| crystal | space group | functional | E_form [eV atom⁻¹] | expt. |
|---|---|---|---|---|
| Pb7SnS4Se4 | Cmmm | PBEsol | -0.52 | - |
| yttria | P-421c | MACE-MPA-0 (machine-learned potential) | -3.50 | Y2O3 (C): formation enthalpy = -1905.3 kJ/mol (298 K) |